Simulation summary

amorphous HfO2 with 6.7 OH per nm², band of the Hf-O stretch of OH bonded to Hf (3 modes per cell), 1.2 nm² cell / rev-vdW-DF2 (remark: such values missed their lab check in r2SCAN+rVV10; one small patch, and a learned potential made the glass) / harmonic wavenumber (intensity-weighted mean): 535 cm-1
4H-SiC, B–Cl complex (BC–ClC), 4H polytype, charge +2, Cs symmetry, local vibrational mode: the only one, mainly a stretch of Si-B / PBEsol at r2SCAN's lattice (remark: may lie within the host's longitudinal optical band) / harmonic wavenumber: 973 cm-1
gaseous SnFBr2, name: dibromofluorotin / ωB97X-D3(BJ) / harmonic wavenumber (mode 1 of 6 in ascending order): 65 cm-1 / harmonic wavenumber (mode 2 of 6 in ascending order): 126 cm-1 / harmonic wavenumber (mode 3 of 6 in ascending order): 128 cm-1 / harmonic wavenumber (mode 4 of 6 in ascending order): 252 cm-1 / harmonic wavenumber (mode 5 of 6 in ascending order): 285 cm-1 / harmonic wavenumber (mode 6 of 6 in ascending order): 617 cm-1
OH-terminated α-Al₂O₃(0001) with 15.3 bridging OH nm⁻², band of the antisymmetric deformation of CH3 bonded to C (mixed with the antisymmetric deformation of CH3 bonded to O; 4 modes per cell) at the reacting site after the step O-H* + Hf(MeCp)2Me(OMe) → O-Hf(MeCp)2(OMe)* + CH4, 1.4 nm² per periodic cell / rev-vdW-DF2 (remark: such values missed their lab check in r2SCAN+rVV10; the product may have lower forms) / harmonic wavenumber (intensity-weighted mean): 1438 cm-1
NH₂/NH₃-terminated AlN(0001) (3:1 ratio, all surface Al atoms capped), band of the wag of NH2 bonded to Al (mixed with the rock of NH2 bonded to Al; the 2nd highest in wavenumber of 3 such; 2 modes per cell), 1.0 nm² per periodic cell / PBEsol (remark: the slab has an unscreened polarization field) / harmonic wavenumber (intensity-weighted mean): 696 cm-1
otherwise H-terminated Si(110), band of the Si-H stretch of SiH bonded to Ge (one mode per cell) at the reacting site after the step SiH2Cl* → SiH* + HCl(g) (at two bonded surface atoms (Ge-SiH2Cl and Ge-H)), 1.3 nm² per periodic cell / r2SCAN+rVV10 (remark: the product may have lower forms) / harmonic wavenumber: 2021 cm-1 / anharmonic wavenumber (Morse estimate): 1942 cm-1 / harmonic wavenumber with D in place of H: 1453 cm-1
beta-Ga₂O₃ (C2/m, #12), P on the Ga site (PGa), charge +2, at a 4-fold site of Ga, Cs symmetry, local vibrational mode: the 4th highest of 4, mostly of atoms other than the defect's P / r²SCAN (remark: its lab check passed, but had no case like this) / harmonic wavenumber: 911 cm-1
diamond (111) face with all top-layer carbon atoms singly terminated by hydrogen, band of the rock of CH3 bonded to Si (mixed with the motion of the slab's own bonds; the higher in wavenumber of 2 such; 3 modes per cell) at the reacting site after the step C-H* + SiMe3(NMe2) → C-SiMe3* + HNMe2, 0.9 nm² per periodic cell / r2SCAN+rVV10 (remark: the product may have lower forms; less sure, as it couples to atoms that were held) / harmonic wavenumber (intensity-weighted mean): 856 cm-1
bixbyite In2O3 (Ia-3), N on O's site next to interstitial H, charge 0, C1 symmetry, local vibrational mode: the 2nd highest of 4, a bend or wag of H across its bond to N / r²SCAN / harmonic wavenumber: 1012 cm-1 / harmonic wavenumber (D in place of the defect's H): 724 cm-1
gaseous C2H⁻, singlet, anion of: ethynyl radical / ωB97X-D3(BJ) / harmonic wavenumber (mode 1 of 4 in ascending order): 575 cm-1 / harmonic wavenumber (mode 2 of 4 in ascending order): 575 cm-1 / harmonic wavenumber (mode 3 of 4 in ascending order): 1934 cm-1 / harmonic wavenumber (mode 4 of 4 in ascending order): 3394 cm-1
(101) surface of α-cristobalite SiO₂ with 4.9 Q³ silanols/nm², band of the rock of CH2 bonded to C and Si (mixed with the antisymmetric Si-O stretch of O bonded to C and Si; the higher in wavenumber of 2 such; one mode per cell) at the reacting site after the step O-H* + Si(nPr)(OMe)3 → O-Si(nPr)(OMe)2* + MeOH, 1.6 nm² per periodic cell / rev-vdW-DF2 (remark: such values missed their lab check in r2SCAN+rVV10; the product may have lower forms) / harmonic wavenumber: 799 cm-1
fully passivated Ge(100)-2×1 with one OH on each dimer atom along one side of the row and one H on each along the other, band of the skeletal bend at Ge bonded to three Ge and O (mixed with the Hf-O stretch of OH bonded to Ge and Hf; antisymmetric Hf-Cl stretch of Cl bonded to Hf; one mode per cell) at the reacting site after the step O-H* + HfCl4 → O-HfCl3* + HCl, 1.3 nm² per periodic cell / r2SCAN+rVV10 (remark: the product may have lower forms) / harmonic wavenumber: 373 cm-1 / harmonic wavenumber with D in place of H: 366 cm-1
wurtzite GaN (P63mc), Al on Ga's site next to interstitial H, charge +1, Cs symmetry, local vibrational mode: the 5th highest of 6, in a phonon gap / r²SCAN (remark: its lab check passed, but had no case like this) / harmonic wavenumber: 397 cm-1
β-Si₃N₄(0001) functionalized with NH₂ at 6.0/nm² and NH at 6.0/nm², band of the Mo-N stretch of NH2 bonded to Mo (one mode per cell) at the reacting site after the step N-MoF5* + NH3 → N-MoF4(NH2)* + HF (earlier: MoF6 binds at N-H and loses F as HF; one surface proton had also moved), 1.5 nm² per periodic cell / rev-vdW-DF2 (remark: such values missed their lab check in r2SCAN+rVV10; the product may have lower forms; less sure, as it couples to atoms that were held) / harmonic wavenumber: 669 cm-1
H-passivated Si₀.₅Ge₀.₅(100)-2×1 surface with one H atom per dimer atom, band of the skeletal bend at Mo bonded to Cl, two O and Si (mixed with the Mo-Cl stretch of Cl bonded to Mo; one mode per cell) at the reacting site after the step Si-H* + MoO2Cl2 → Si-MoO2Cl* + HCl, 1.2 nm² per periodic cell / r2SCAN+rVV10 (remark: one random arrangement of the alloy; the product may have lower forms) / harmonic wavenumber: 323 cm-1 / harmonic wavenumber with D in place of H: 323 cm-1
gaseous CoOF⁺, quartet, cation of: fluorooxocobalt / ωB97X-D3(BJ) (remark: a ground state's spin is unsure) / harmonic wavenumber (mode 1 of 3 in ascending order): 125 cm-1 / harmonic wavenumber (mode 2 of 3 in ascending order): 679 cm-1 / harmonic wavenumber (mode 3 of 3 in ascending order): 853 cm-1
hafnon (HfSiO₄), N–P complex (NO–PSi), charge -2, Cs symmetry, local vibrational mode: the highest of 3, mainly a stretch of P-N / r²SCAN (remark: its lab check passed, but had no case like this; may lie within the host's longitudinal optical band) / harmonic wavenumber: 1174 cm-1 / harmonic wavenumber (¹⁵N in place of ¹⁴N at the defect's N): 1153 cm-1
gaseous IrO2Br⁺, doublet, cation of: bromodioxoiridium / ωB97X-D3(BJ) / harmonic wavenumber (mode 1 of 6 in ascending order): 148 cm-1 / harmonic wavenumber (mode 2 of 6 in ascending order): 185 cm-1 / harmonic wavenumber (mode 3 of 6 in ascending order): 273 cm-1 / harmonic wavenumber (mode 4 of 6 in ascending order): 340 cm-1 / harmonic wavenumber (mode 5 of 6 in ascending order): 1019 cm-1 / harmonic wavenumber (mode 6 of 6 in ascending order): 1124 cm-1
gaseous ScBr3⁻, doublet, anion of: scandium tribromide / ωB97X-D3(BJ) / harmonic wavenumber (mode 1 of 6 in ascending order): 52 cm-1 / harmonic wavenumber (mode 2 of 6 in ascending order): 53 cm-1 / harmonic wavenumber (mode 3 of 6 in ascending order): 74 cm-1 / harmonic wavenumber (mode 4 of 6 in ascending order): 171 cm-1 / harmonic wavenumber (mode 5 of 6 in ascending order): 316 cm-1 / harmonic wavenumber (mode 6 of 6 in ascending order): 316 cm-1
InGaZnO₄ (P2/m, #10), Al–O complex (Al_{Zn}–Oᵢ), Ga and Zn ordered in rows, charge +1, C1 symmetry, local vibrational mode: the 2nd highest of 4, an asymmetric Ga-O-Al stretch / RPBE at r2SCAN's lattice (remark: its lab check passed, but had no case like this; may lie within the host's longitudinal optical band) / harmonic wavenumber: 724 cm-1
gaseous B(OH)⁺, doublet, cation of: hydroxoboron / ωB97X-D3(BJ) / harmonic wavenumber (mode 1 of 4 in ascending order): 216 cm-1 / harmonic wavenumber (mode 2 of 4 in ascending order): 237 cm-1 / harmonic wavenumber (mode 3 of 4 in ascending order): 1858 cm-1 / harmonic wavenumber (mode 4 of 4 in ascending order): 3779 cm-1
m-ZrO₂, C–Si complex (CO–SiZr), charge +4, at a 3-fold site of O, C1 symmetry, local vibrational mode: the 2nd highest of 3, mainly a stretch of O-C / PBEsol at r2SCAN's lattice (remark: its lab check passed, but had no case like this) / harmonic wavenumber: 1343 cm-1
gaseous SnCl(OH), name: chloro(hydroxo)tin / ωB97X-D3(BJ) / harmonic wavenumber (mode 1 of 6 in ascending order): 166 cm-1 / harmonic wavenumber (mode 2 of 6 in ascending order): 350 cm-1 / harmonic wavenumber (mode 3 of 6 in ascending order): 461 cm-1 / harmonic wavenumber (mode 4 of 6 in ascending order): 629 cm-1 / harmonic wavenumber (mode 5 of 6 in ascending order): 762 cm-1 / harmonic wavenumber (mode 6 of 6 in ascending order): 3870 cm-1
gaseous NiOI⁻, triplet, anion of: iodooxonickel / ωB97X-D3(BJ) / harmonic wavenumber (mode 1 of 4 in ascending order): 111 cm-1 / harmonic wavenumber (mode 2 of 4 in ascending order): 114 cm-1 / harmonic wavenumber (mode 3 of 4 in ascending order): 212 cm-1 / harmonic wavenumber (mode 4 of 4 in ascending order): 884 cm-1